## monoclinic ordered Hf₀.₇₅Zr₀.₂₅Te₀.₇₅S₀.₅Se₀.₇₅ (space group Cm)
DFT (PBE) results
remark: doubtful: it includes the strain energy of another functional's geometry
formation energy referenced to the Cm phases of Hf₃ZrS₅Se₃ and Hf₃ZrTe₅Se₃: 4.939 meV/atom